Calculated properties

hydroxylated monoclinic HfO2(-111), with 2.3 terminal OH and 2.3 bridging OH per nm², C atom (bonded to 3 H and C) of intact adsorbed butanal, coverage 0.76 per nm² | r2SCAN on r2SCAN+rVV10 geometries (remark: a bond of the surface opens) | Bader charge on C in the ground state: 0.02 e | QTAIM charge of C in the presence of the core hole, including the hole's charge: -1.12 e | number of electrons gained by the adsorbate on core-hole formation from Bader analysis, which overestimates the charge transfer: 0.12